Simulation summary

crystal; symmetry; case; theory; remark; ω_max(Γ) [cm^-1]
Sn2SSe; R-3m; -1% biaxial strain in the (11-20) plane; PET-OMat-S (machine-learned potential); without LO-TO splitting; 173
AlB₅As₆; Amm2; -; PET-OMat-S+D3(BJ) (machine-learned potential); without LO-TO splitting; 902
AlTlSb₂; P4̄m2; under +3% shear between [100] and [001]; PET-OMAD-S (machine-learned potential); without LO-TO splitting; 293
ordered Na₀.₅Li₀.₅PSe₂; Cm; -; PET-OMat-S (machine-learned potential); without LO-TO splitting; 404
PbHgSeTe; P3m1; -; PBEsol; without LO-TO splitting; 145
Al₂ScLaO₆; R32; -; SevenNet-0 (machine-learned potential); without LO-TO splitting; 750
WTi; Pm3̄m; -; PBE; without LO-TO splitting; 239
GaIn₂BiO₆; R3; -; MACE-MPA-0 (machine-learned potential); without LO-TO splitting; 574